Simulation summary

We ran SevenNet-l3i5 (machine-learned potential) on orthorhombic yttrium tantalate (YTaO4) (space group Cmmm) and found that its min. optical phonon freq. at Γ (imag. as negative) is -133.3 cm-1. We ran EAM (force field) on L12 Au3Ni (space group Pm-3m) (at a pressure of 2 GPa) and found that its min. optical phonon freq. at Γ (imag. as negative) is 85.29 cm-1. We ran PBE on rhombohedral La2WO6 (space group R-3) and found that its min. optical phonon freq. at Γ (imag. as negative) is 64.86 cm-1, its one-third of the trace of the high-frequency dielectric tensor is 3.876, its mean long-wavelength refractive index is 1.969 and its birefringence Δn (n_e − n_o) is 0.150. We ran PET-MAD-S 1.6 (machine-learned potential) on Sn2Sc2SeTe4 (space group Cm) and found that its min. optical phonon freq. at Γ (imag. as negative) is 14.17 cm-1.